Simulation summary

We ran DFT (PBE) on rhombohedral BGaP2 in R3m (+1.6% biaxial strain parallel to (0001)) and found that its a-axis length is 3.602 Å, its c-axis length is 17.64 Å, its density ρ is 3.580 g/cc, its average distance from each atom to its closest neighbor is 2.095 Å, its shortest bond length from Ga to its first coordination sphere is 2.285 Å and its distance from Ga to its farthest first-shell neighbor is 2.362 Å.
We ran DFT (r2SCAN) on trigonal GeMg4O8Si in P3m1 (+1.6% axial strain in the [0001] direction) and found that its a-axis length is 5.933 Å, its c-axis length is 4.933 Å, its density ρ is 3.599 g/cc, its average distance from each atom to its closest neighbor is 1.808 Å, its shortest bond length from Si to its first coordination sphere is 1.634 Å and its distance from Si to its farthest first-shell neighbor is 1.658 Å.
When orthorhombic NbO4Ti in Pca21 (-1.2% biaxial strain parallel to (100)) is calculated with DFT (PBE), the a-axis length is 9.556 Å, the b is 5.264 Å, the c-axis length is 5.558 Å, the density ρ is 4.865 g/cc, the average distance from each atom to its closest neighbor is 1.938 Å and the shortest bond length from Ti to its first coordination sphere is 1.915 Å.
When tetragonal AlCu3FePd3 in P-4m2 is calculated with DFT (PBEsol), the a-axis length is 3.694 Å, the c-axis length is 7.595 Å, the density ρ is 9.494 g/cc, the average distance from each atom to its closest neighbor is 2.604 Å, the shortest bond length from Fe to its first coordination sphere is 2.612 Å and the distance from Fe to its farthest first-shell neighbor is 2.705 Å.